Computed values

Ba2ZrPbO6 (P4/mmm, no. 123) | HSE06@PBE | calculated bandgap 2.73 eV